formula & space group & system & method & specific surface energy [J m-2] \\
\hline
Fe$_2$Co & Fmmm, no. 69 & (100) surface plane, 7.0 Å thick & PBEsol & 2.92 \\